Simulation summary

1. Se$_{10}$Sn$_3$V$_2$ in P-3m1, at 4 GPa: HSE06+D3(BJ) average DOS within approximately ±0.4 eV of the Fermi level 0.212 states/eV per atom, DOS spin polarization near E$_F$ 85.88 %, highest spin magnetic moment among all atomic sites 1.368 μ_B
2. HfS$_6$VZr in Cm, spins ferromagnetic: DFT-LDA average DOS within approximately ±0.4 eV of the Fermi level 0.464 states/eV per atom, DOS spin polarization near E$_F$ 69.07 %, highest spin magnetic moment among all atomic sites 0.972 μ_B
3. FeGe2 in P4/mmm, spins ferromagnetic: GGA-PBEsol average DOS within approximately ±0.4 eV of the Fermi level 0.560 states/eV per atom, DOS spin polarization near E$_F$ 16.62 %, VRH shear modulus G 83.41 GPa, VRH-averaged elastic modulus E 208.9 GPa, second-order elastic constant C$_{11}$ 255.9 GPa, second-order elastic constant C$_{12}$ 74.75 GPa
4. Fe$_2$Pd$_9$Zr in P4/mmm: TASK average DOS within approximately ±0.4 eV of the Fermi level 0.515 states/eV per atom, DOS spin polarization near E$_F$ -25.64 %, highest spin magnetic moment among all atomic sites 3.704 μ_B
5. AlMn in P4/mmm, +2.4% biaxial strain in the (001) plane, other dimensions held: WC (remark: not the ground state) average DOS within approximately ±0.4 eV of the Fermi level 1.457 states/eV per atom, highest spin magnetic moment among all atomic sites 1.832 μ_B; vs expt.: unstrained AlMn (τ, P4/mmm): ordered moment = 1.94 μB (for Mn)
6. dicobalt boride in I4/mcm, no spin: N12 average DOS within approximately ±0.4 eV of the Fermi level 1.650 states/eV per atom, energy relative to the ferromagnetically initialized state 53.23 meV per Co atom
7. lanthanum diantimonide in P4/nmm: PBEsol+SOC average DOS within approximately ±0.4 eV of the Fermi level 0.704 states/eV per atom
8. Al$_2$As$_3$In$_4$N$_3$ in P3m1: GGA-PBEsol average DOS within approximately ±0.4 eV of the Fermi level 0.135 states/eV per atom
9. Cu$_2$InSn in P-3m1, P-3m1 order with 75% unlike pairs: HSE06 hybrid DFT average DOS within approximately ±0.4 eV of the Fermi level 0.288 states/eV per atom
10. MnNi$_{12}$Pt$_3$ in P4/mmm: HISS (remark: doubtful: the run may have ended in a false, metastable or unconverged electronic or spin state) average DOS within approximately ±0.4 eV of the Fermi level 0.264 states/eV per atom, DOS spin polarization near E$_F$ -17.66 %, highest spin magnetic moment among all atomic sites 4.084 μ_B
11. C10H12Cl2AgN4O2 in P-1, P = 6 GPa: DFT-LDA (remark: doubtful: the average over energy may be far from the value at the Fermi level itself, and can even change the other way) average DOS within approximately ±0.4 eV of the Fermi level 0.086 states/eV per atom
12. In$_3$Ti$_5$ in P6$_3$/mcm: r2SCAN meta-GGA average DOS within approximately ±0.4 eV of the Fermi level 1.071 states/eV per atom
13. O$_8$Ru$_2$TaV in Imm2, +2.4% biaxial strain in the (010) plane: GGA-PBEsol average DOS within approximately ±0.4 eV of the Fermi level 0.422 states/eV per atom, E(ε) − E(0) 19.52 meV per atom, average in-plane stress (σ$_{xx}$ + σ$_{yy}$)/2 (tensile > 0) 11.56 GPa
14. Al$_7$CoCu$_4$ in Cmm2, at 8 GPa: r2SCAN meta-GGA average DOS within approximately ±0.4 eV of the Fermi level 0.355 states/eV per atom
15. Ag$_2$Mg$_2$Sb$_4$Sr$_3$ in P-3m1, on the lattice of Sr3Mg2Ag2As4: GGA-PBEsol average DOS within approximately ±0.4 eV of the Fermi level 0.136 states/eV per atom, VRH shear modulus G 39.47 GPa, VRH-averaged elastic modulus E 102.7 GPa, second-order elastic constant C$_{11}$ 165.6 GPa, second-order elastic constant C$_{12}$ 89.59 GPa, second-order elastic constant C$_{13}$ 55.33 GPa
16. CrRh2Pb in I4/mmm, +2% biaxial strain in the (001) plane: optB88-vdW average DOS within approximately ±0.4 eV of the Fermi level 0.706 states/eV per atom, highest spin magnetic moment among all atomic sites 3.026 μ_B